Calculated properties

gas-phase reaction InHBr2 → InBr2 + H
functional: PBE0-D3(BJ)
In-H bond distance to the departing ligand in the reactant complex: 1.700 Å
total Mayer-Wiberg bond order to the leaving ligand: 0.88
relaxed force constant of the breaking bond: 207 N/m
total Bader charge of the departing ligand in the reactant complex: -0.27 e
vertical bond dissociation energy, electronic energy only: 276 kJ mol⁻¹